[anisotropic Eliashberg theory in PBEsol] InAuTi6 (space group Pm-3): Tc (aniso. Eliashberg) = 2.1 K